Computed values

Formula, Space group, System, Method, Result
HgZnS2, "P63mc, no. 186", +1.6% strain applied along the [11-20] axis, PBEsol, theoretical energy band gap 0.3 eV
Ba2LaRuO6, "P-1, no. 2", -, PBEsol, magnetic moment 0.3 Bohr magnetons per atom
Zr2Si3C3Sn2, P3m1, on the lattice of Ge2Si3C3Sn2, LDA, density of states N(E) averaged over approximately EF ± 0.2 eV 0.496 states/eV per atom
MgHfTiO5, Amm2, -2.4% uniaxial strain along [001], PBEsol, average volume per atom 12 A^3/atom